gaseous SnO(OH), name: hydroxooxotin
functional: ωB97X-D3(BJ)
shortest Sn-O distance (center to ligand): 1.969 Å
longest Sn-O distance (center to ligand): 2.003 Å
O-Sn-O angle: 94 degrees

gaseous [Sn(OEt)2]2
functional: PBE0-D3(BJ)
shortest Sn-O distance (centre to ligand): 1.991 Å
longest Sn-O distance (centre to ligand): 2.173 Å
intrinsic atomic orbital charge on the central Sn: 0.94 e
Bader charge on the central Sn: 1.37 e
distance between the two central atoms: 3.498 Å